Computed values

[HSEsol] cubic GaSb, neutral vacant gallium site, 32-atom supercell: total magnetization of the cell = 3 μ_B, largest atomic spin magnetic moment = 0.201 μ_B
[PET-OMat-S (machine-learned potential)] Al₂AsP (space group Cm, monoclinic), cadmium incorporated on the aluminum sublattice (next to 1 As and 3 P), biaxially strained by -3.6% in the (112̄0) plane ({110} in cubic notation), substituted fraction 1/18: energy of substitution = 1.50 eV
[r2SCAN+rVV10] Mo₃ReS₄Te₄ (space group Pm, monoclinic) (remark: doubtful: it includes the strain energy of another functional's geometry): E_f = -0.52 eV/atom
[PBE+D3(BJ)] In2SeS (space group R3m), sheet, 4 layers: energy of cleavage = 0.31 J m⁻²
[PBE] AlLiS₂ (space group P3m1, trigonal), (112̄0) facet, film thickness 7.5 Å: calculated E_gap = 2.75 eV
[PBE+D3(BJ)] S₂Se₂TaW (space group P6̄m2, hexagonal), neutral vacant tungsten site, 24-atom supercell: D(E) averaged from about 0.4 eV below to about 0.4 eV above E_F = 0.694 states/eV per atom
[PBE] TiMoN2 (space group P-3m1), (10-10) surface, 7.4 Å film: workfunction = 4.29 eV
[SevenNet-0+D3(BJ) (machine-learned potential)] Ba₂O₂PbSnSr₄ (space group P4̄m2, tetragonal): K_0 = 44 GPa
[LDA] GeSi (space group C2/m, monoclinic), neutral vacant silicon site (site 2 of 3), silicon-rich, 36 atoms/cell (remark: doubtful: it includes the strain energy of another functional's geometry): defect formation enthalpy ΔH_f = 3.41 eV
[PBEsol] RhPt (space group R-3m), (10-10) surface, 6.3 Å film: D(E) averaged from about 0.2 eV below to about 0.2 eV above E_F = 1.786 states/eV per atom
[PBEsol] corundum-type O₃Ti₂ (space group R3̄c, rhombohedral), (0001) facet, film thickness 6.9 Å: mean nearest-neighbor separation = 1.910 Å, vertical distance between the film's topmost and bottommost nuclei = 5.533 Å, separation of the closest pair of atoms = 1.818 Å
[PBEsol] Al (space group R-3m), (10-11) surface, 17.5 Å film: calculated E_gap = 0.00 eV [lab value: bulk Al (Fm-3m): band gap 0 eV (a metal, no gap)]